Cs<sub>2</sub>HfF<sub>4</sub>Cl<sub>2</sub> (C2/m, No. 12); GGA-PBEsol; bulk modulus B<sub>0</sub>: 15 GPa